formula, space group, case, functional, remark, result
tetragonal AlIr2MnY, No. 119, -, r²SCAN, not the ground state, lowest Γ-point phonon frequency excluding acoustic modes (imaginary reported as negative) 95.17 cm-1
PdGe, P213, on the lattice of NiGe, r²SCAN, -, lowest Γ-point phonon frequency excluding acoustic modes (imaginary reported as negative) 85.45 cm-1
trigonal Sr2SI2, No. 164, -, r2SCAN+D3(BJ), -, lowest Γ-point phonon frequency excluding acoustic modes (imaginary reported as negative) 46.48 cm-1
monoclinic Cu2MgGeTeSe3, No. 8, -, PET-OMat-S+D3(BJ) (machine-learned potential), -, lowest Γ-point phonon frequency excluding acoustic modes (imaginary reported as negative) 41.09 cm-1
BaCa3Zn2, P4mm, -, PBEsol, -, lowest Γ-point phonon frequency excluding acoustic modes (imaginary reported as negative) 42.52 cm-1
CoB, Pnma, -0.8% biaxial strain in the (001) plane, PBEsol, -, lowest Γ-point phonon frequency excluding acoustic modes (imaginary reported as negative) 215.7 cm-1
trigonal Mg2SrP2O8, No. 147, -, r²SCAN, -, lowest Γ-point phonon frequency excluding acoustic modes (imaginary reported as negative) 79.05 cm-1; mean high-frequency relative permittivity 2.354; orientationally averaged refractive index in the long-wavelength limit 1.534; signed birefringence (n_ε − n_ω) 0.003
AgPt7Ge2, Cm, -, PBEsol, -, lowest Γ-point phonon frequency excluding acoustic modes (imaginary reported as negative) 45.21 cm-1
tetragonal Cu2CdGeS4 (copper cadmium germanium sulfide), No. 121, -, r²SCAN, -, lowest Γ-point phonon frequency excluding acoustic modes (imaginary reported as negative) 60.71 cm-1
stannite silver zinc tin sulfide, -, ε_biax = +0.5% in the (110) plane, r²SCAN, -, lowest Γ-point phonon frequency excluding acoustic modes (imaginary reported as negative) 44.43 cm-1
orthorhombic Li2TiO3 (lithium metatitanate), No. 65, keeping the Li2ZrO3 lattice, SevenNet-0+D3(BJ) (machine-learned potential), -, lowest Γ-point phonon frequency excluding acoustic modes (imaginary reported as negative) -381.8 cm-1
trigonal SnMg2S3, No. 164, -, PBEsol, -, lowest Γ-point phonon frequency excluding acoustic modes (imaginary reported as negative) 74.87 cm-1; mean high-frequency relative permittivity 8.527; linear CTE α_avg (300 K) 16.90 10⁻⁶/K; linear thermal expansivity normal to the c-axis at 300 K 13.04 10⁻⁶/K; linear thermal expansion coefficient parallel to the c axis at 300 K 24.63 10⁻⁶/K; heat-capacity-weighted average of the mode Grüneisen parameters at 300 K 1.854
tetragonal Al5Co4Ta, No. 123, -, SevenNet-0 (machine-learned potential), -, lowest Γ-point phonon frequency excluding acoustic modes (imaginary reported as negative) 64.82 cm-1
TiHfPtSe6, P312, -, rVV10, -, lowest Γ-point phonon frequency excluding acoustic modes (imaginary reported as negative) -46.97 cm-1
Ba3SSe2, Immm, -, PBEsol, -, "lowest Γ-point phonon frequency excluding acoustic modes (imaginary reported as negative) 69.06 cm-1; mean high-frequency relative permittivity 5.337; directionally averaged lattice thermal conductivity κ_L at 300 K 4.492 W m-1 K-1; mean phonon thermal conductivity κ_ph at 300 K, excluding phonon-isotope scattering 4.535 W m-1 K-1; orientationally averaged refractive index in the long-wavelength limit 2.310"
orthorhombic CuKSe, No. 63, -, PET-OMat-S (machine-learned potential), -, lowest Γ-point phonon frequency excluding acoustic modes (imaginary reported as negative) 31.72 cm-1
orthorhombic MgCd2S2Te, No. 44, -, PET-OMat-S+D3(BJ) (machine-learned potential), -, lowest Γ-point phonon frequency excluding acoustic modes (imaginary reported as negative) 44.31 cm-1
cubic Co4Ag3Si4, No. 217, -, PBEsol, -, lowest Γ-point phonon frequency excluding acoustic modes (imaginary reported as negative) -45.86 cm-1
orthorhombic GaInCr2O8, No. 44, -, PBEsol, -, lowest Γ-point phonon frequency excluding acoustic modes (imaginary reported as negative) -207.5 cm-1
rhombohedral Al5Ga2P4Sb3, No. 160, ε_biax = +4.5% in the (11-20) plane, PBEsol, -, lowest Γ-point phonon frequency excluding acoustic modes (imaginary reported as negative) 33.65 cm-1
triclinic VNIBr3, No. 2, -, r2SCAN+D3(BJ), doubtful: it relaxed to a cell whose proportions differ from the given one's by over 8%, lowest Γ-point phonon frequency excluding acoustic modes (imaginary reported as negative) 38.95 cm-1; mean high-frequency relative permittivity 5.434; orientationally averaged refractive index in the long-wavelength limit 2.331
1T-vanadium diselenide, No. 164, -, r2SCAN+D3(BJ), doubtful: the cell's symmetry or starting geometry may have kept it from a lower structure, lowest Γ-point phonon frequency excluding acoustic modes (imaginary reported as negative) 125.6 cm-1
tetragonal B2CSe, No. 122, -, r²SCAN, -, lowest Γ-point phonon frequency excluding acoustic modes (imaginary reported as negative) 248.6 cm-1
orthorhombic Cu5Ru, No. 65, -, MACE-MPA-0 (machine-learned potential), -, lowest Γ-point phonon frequency excluding acoustic modes (imaginary reported as negative) 129.7 cm-1